Calculated properties

When Rb7LiHf22Te48 (P1) is calculated with r²SCAN+rVV10, the theoretical density is 6.71 g/cm^3, the ΔE vs. competing phases is 41 meV atom⁻¹, the cohesive energy (E_coh) is 4.52 eV atom⁻¹ and the D(EF) is 0.00 per eV per atom.

We ran r²SCAN on a Zn3Si5C2N6(211) slab (I-43m) (remark: may be polar) and found that its surface energy per unit area is 3.04 J m-2.

When Zn3SnO2F6 (P2/m) is calculated with r²SCAN+rVV10, the enthalpy of formation is -2.43 eV atom⁻¹.

When Li4Ta7PoO22 (R-3) is calculated with r²SCANh, the enthalpy of formation is -2.75 eV atom⁻¹.